Computed values

free-standing HfO2 slab (parent phase: polar orthorhombic Pca21, orientation: (100), cation layers: 6), polar along c, each face carrying 1 NH3 per 25 Å² surface cell / r²SCAN+rVV10 (remark: not checked against measurements) / surface energy (mean of both faces, relative to the crystal and free NH3 at 0 K): 1.1 J/m² / energy relative to the bulk monoclinic (P21/c) phase and free NH3 at 0 K: 332.8 meV per cation / energy of the crystal that it was cut from relative to the bulk monoclinic (P21/c) phase: 44.8 meV per cation / energy change from the bare film (per NH3 taken up, negative if favorable): -1.404 eV
free-standing Hf0.5Zr0.5O2 slab (parent phase: polar orthorhombic Pca21, orientation: (010), cation layers: 6), polarization along c, alternating Hf/Zr cation planes, biaxially strained by +1.5%, bare surfaces / one-shot HSE06 on r²SCAN+rVV10 orbitals and geometries (remark: not checked against measurements; it may have no barrier to the lower form; only metastable) / surface energy (mean of both faces, relative to the equally strained crystal): 1.8 J/m² / energy relative to the bulk monoclinic (P21/c) phase without strain: 584.5 meV per cation
a free-standing (101) film of 8 cation layers cut from tetragonal (P42/nmc) ZrO2, indexed on a 3.6 × 3.6 × 5.2 Å cell, with 4 × (O replaced by 2 F) on each face per 45 Å² cell / LDA on r²SCAN+rVV10 geometries (remark: not checked against measurements; it may have no barrier to the lower form; only metastable) / surface energy (mean of both faces, relative to the crystal and free HF and H2O at 0 K): -1.1 J/m² / energy relative to the bulk monoclinic (P21/c) phase and free HF and H2O at 0 K: -131.6 meV per cation / energy change from the bare film (per O replaced by 2 F, taking up HF and giving off H2O, negative if favorable): -1.747 eV / magnitude of the difference between its faces' vacuum levels: 0.01 eV